Computed values

Formula; Space group; Functional; Volume [Å^3/atom]
KSnP; #186; r2SCAN+rVV10; 29.1
Cs₃InGe₃Cl₁₂; #160; r2SCAN+rVV10; 31.6